Computed values

We ran rev-vdW-DF2 on r2SCAN+rVV10 geometries on the reaction Si-O + H2S → Si-SH + H-O of one molecule with one Si-O bond in porous OSG low-k dielectric (SiCOH) with Si:CH3 = 3:2 (represented by Si$_{27}$C$_{18}$O$_{45}$H$_{54}$) (at one 1.61 Å bond picked as typical, with the attacked Si bonded to 4 O, and the leaving O to 2 Si at an angle of 149° to the bond) (remark: the same calculation in r2SCAN+rVV10 missed its lab check on reaction energies; the glass is a bond-switching model) and found that its reaction energy (from the free gas and the empty glass, negative if favourable) is 0.98 eV.

We ran HSE06 on r2SCAN geometries on an O atom (bonded to 2 In, 1 Ga and 1 Zn; 3.37 Å from the defect) at interstitial H (charge +1; as a hydroxyl; nearest metals Ga at 2.3 Å, In at 2.5 Å, Zn at 2.5 Å, In at 2.8 Å and In at 3.4 Å) in a-InGaZnO$_{4}$ (remark: such values missed their lab check; a learned potential made the glass; includes a lasting rearrangement of the glass; the sign means little, as η is near 1) and found that its quadrupole coupling C_Q of ¹⁷O is -2.45 MHz.

When gaseous TeH(OtBu) (name: (tert-butoxo)hydridotellurium) is calculated with ωB97X-D3(BJ), the zero-point energy is 3.624 eV.

We ran HSE06-D3(BJ)//r2SCAN+rVV10 on the etch step (*N)2(*NH)Si(NH2) + HCl(g) → (*N)2(*NH)SiCl + NH3(g) (HCl replacing NH2) on Si$_{3}$N$_{4}$ (amorphous, surface NH$_{2}$: 4.3 nm⁻², surface NH: 4.3 nm⁻²) (at the Si that starts bonded to N at 1.71, N at 1.71, N at 1.81 and N at 1.85 Å, whose 1.71 Å bond breaks, 1.16 nm² cell) (remark: r2SCAN+rVV10 missed its lab check on barriers; a higher saddle may lie on the way; its edge-sharing tetrahedra may be unusually reactive; one patch of a glass that a learned potential made; one site of one small amorphous model; the saddle covers only a later part of the step; the surface is metastable, as it has a lower form) and found that its transition-state energy (relative to the separated reactants) is 0.45 eV.

We ran PBEsol on a 5-atom Al cluster on α-cristobalite SiO2(101) with 2.4 OSiMe3 and 2.4 OH per nm² (lowest form found, unreacted with the surface) (remark: the same calculation in r2SCAN+rVV10 missed its lab check; may include a change of the surface itself; an atom lies within the surface; includes the cost of raising sunken adatoms to the surface; rests on an intact structure that is metastable against reacting with the surface) and found that its binding energy per atom against isolated adatoms (positive if bound) is 1.28 eV and its energy to detach one atom as an isolated adatom is 1.87 eV.

We ran DD-RSH-CAM on a Mo$_{Pb}$ center in tetragonal perovskite lead(II) titanate and found that its distance from the Mo atom to its nearest neighbour, O (charge +1) is 1.96 Å and its displacement of the Mo atom from the lattice site (charge +1) is 0.58 Å.

When N on O's site next to Y on Ge's site in α-quartz GeO2 [P3121] (charge +1, spin 1/2, about C1 symmetry, nucleus: N with 1 O at 1.33 Å, 1 Ge at 1.89 Å and 1 Y at 2.37 Å, part of the defect and with the most spin) is calculated with r2SCAN on HSE06 geometries (remark: a lower, rearranged state exists; in a test radical the isotropic part was over 25% off the all-electron value), the isotropic ¹⁴N hyperfine coupling a is 48.1 MHz and the axial ¹⁴N hyperfine coupling b (A∥ = a + 2b) is 36.0 MHz.

When aqueous [Ba(NO3)(OH)(H2O)7] (roughly tricapped trigonal prismatic, singlet, ligand bound by 1 O; ligand, in any protonation state: nitrate) is calculated with ωB97M-V/SMD//B3LYP-D4 with 12 explicit outer waters, the total intrinsic atomic orbital charge on the outer waters is 0.03 e.

We ran binary-encounter-Bethe (BEB) theory on G0W0 levels//ωB97X-D3(BJ) on gaseous SiH2(NMe2)2 (name: bis(dimethylamino)silane) (remark: not checked against measurements) and found that its electron energy at the peak of the ionization cross section is 72 eV.

We ran binary-encounter-Bethe (BEB) theory on G0W0 levels//ωB97X-D3(BJ) on gaseous GaFBr2 (name: dibromofluorogallium) (remark: not checked against measurements) and found that its electron-impact ionization rate coefficient (Maxwellian electrons, kT = 2 eV) is 2.2e-16 m³/s, its electron-impact ionization rate coefficient (Maxwellian electrons, kT = 3 eV) is 2.1e-15 m³/s, its electron-impact ionization rate coefficient (Maxwellian electrons, kT = 5 eV) is 1.5e-14 m³/s and its electron-impact ionization rate coefficient (Maxwellian electrons, kT = 10 eV) is 8e-14 m³/s.

We ran LAK on r2SCAN geometries on an In atom (bonded to 5 O; 3.80 Å from the defect) at interstitial H (charge -1; as a hydroxyl; nearest metals Ga at 2.4 Å, In at 2.6 Å, In at 2.7 Å, In at 2.7 Å and In at 3.2 Å) in amorphous In-Ga-Zn oxide (In:Ga:Zn = 10:1:1) (remark: such values missed their lab check, which had only other elements; a learned potential made the glass; metals trap two of the electrons, and in HSE06 such forms are almost never as stable as charge +1; includes a lasting rearrangement of the glass; the sign means little, as η is near 1) and found that its quadrupole coupling C_Q of ¹¹⁵In is 200 MHz.

We ran HSE06 on Se on Si's site next to interstitial Ni in diamond cubic Si [Fd-3m] (net spin 1 μB at charge +1 and 0 μB at charge 0) (remark: such values missed their lab check) and found that its emission width at 0 K (electron capture at charge +1) is 0.06 eV and its emission width at 0 K (hole capture at charge 0) is 0.06 eV.